Computed values

| crystal | system | functional | remark | BE(Rh 3d5/2) relative to the Fermi edge with single-line experimental calibration [eV] | Rh 3d5/2 relative binding energy (substrate line set to zero) [eV] | initial-state contribution to the Rh 3d5/2 core-level shift relative to the substrate peak [eV] | final-state (screening) contribution to the Rh 3d5/2 binding energy shift from the substrate line [eV] |
|---|---|---|---|---|---|---|---|
| clean Rh(111) surface | surface Rh atom (bonded to H and 9 Rh, and to C of the adsorbate; 0.1 Å above the adsorbate-free surface's top heavy atom) beside the adsorbed product of the step OMe* → O* + CH3* (earlier: OMe is adsorbed alone), areal coverage of 1.01 per square nanometer | r2SCAN ΔSCF on r2SCAN+rVV10 geometries | the product may have lower forms | 306.92 | -0.30 | -0.37 | 0.07 |